Computed values

| crystal | system | theory | work function [eV] |
|---|---|---|---|
| nickel silicide NiSi | (001) surface slab, about 9 Å thick, with iron in place of the outermost nickel | DFT (PBEsol) | 4.6 |